Calculated properties

Tl₅Cl₄I (P4/mmm); PET-OMAD-S (machine-learned potential); V/N 32 Å3/atom